Simulation summary

Crystal	Case	Theory	Remark	Result
gaseous NiOF	name: fluorooxonickel	ωB97M-V without VV10//ωB97X-D3(BJ)	-	dipole moment 0.77 D
[Mn(C2H3N3)(H2O)5]2+ in water	octahedral, sextet, ligand bound by 1 ring N, protonated at ring N; ligand, in any protonation state: 1,2,4-triazole	ωB97M-V/SMD//B3LYP-D4 with 12 explicit outer waters	-	total intrinsic atomic orbital charge on the outer waters 0.52 e
second transition state of NH3-aided water attack on the SiO2 model cluster Si(OSiH3)2F-OSiH3 in aqueous solution (Si–O cleavage pathway)	3 further explicit waters, etchant at 1 mol/L, associative path; at this point: 2 H transfers	ωB97M-V/SMD//B3LYP-D4	-	Si-O Wiberg bond order (bond to the leaving group) 0.68; intrinsic atomic orbital charge on the central Si 1.90 e; intrinsic atomic orbital charge on the leaving O -1.02 e
amorphous In-Ga oxide (In:Ga = 1:5)	In atom (neighbours O at 2.13, 2.13, 2.14, 2.20, 2.23 and 2.27 Å; nearest metal Ga at 2.99 Å; 2.83 Å from the defect) at interstitial H (charge 0; as H on metal; nearest metals Ga at 2.2 Å, In at 2.8 Å, Ga at 2.8 Å, Ga at 3.0 Å and Ga at 3.1 Å)	DFT-r2SCAN	a learned potential made the glass; the structure isn't a minimum in HSE06; this form is never the stable one in HSE06	net s spin on the atom (in its PAW sphere) -0.002 electrons; net p spin on the atom (in its PAW sphere) -0.002 electrons; net d spin on the atom (in its PAW sphere) 0.000 electrons
solid Nb(acac)(OMe)4	molecular crystal, space group Pbca, 8 formula units per primitive cell, hypothetical packing copied from the Ta analogue	r²SCAN-D4//rev-vdW-DF2	the same calculation in rev-vdW-DF2 missed its lab check on differences between like compounds	static sublimation energy (no vibrations) 117.0 kJ/mol; sublimation enthalpy at 298 K (estimated as the static energy minus 2RT) 112.0 kJ/mol; D4 dispersion part of the static sublimation energy 61.3 kJ/mol
isolated neutral Ti–W atom pair	lowest state found, positive when the dipole vector (− to +) points toward W	scalar-relativistic r²SCAN	-	dipole moment (0.7 Å apart) -1.65 D; dipole moment (0.8 Å apart) -0.45 D; dipole moment (0.9 Å apart) 0.19 D; dipole moment (1 Å apart) 0.36 D; dipole moment (1.1 Å apart) 0.20 D; dipole moment (1.2 Å apart) -0.10 D
potassium in place of an tantalum atom in amorphous Ta36Si14N50	site-averaged	RPBE on r²SCAN geometries	not checked against measurements; a learned potential made the glass; only 1 site gave a value	substitution energy (against bulk K and bulk Ta) 3.14 eV
CCCCC* dissociation into CCCC* and C* on Ru(0001)	-	harmonic transition-state theory on RPBE//rev-vdW-DF2	-	log10 of the forward rate constant in s⁻¹ (200 °C) 1.8; log10 of the forward rate constant in s⁻¹ (300 °C) 3.8; log10 of the forward rate constant in s⁻¹ (400 °C) 5.1; log10 of the backward rate constant in s⁻¹ (300 °C, per site at unit coverages) 2.0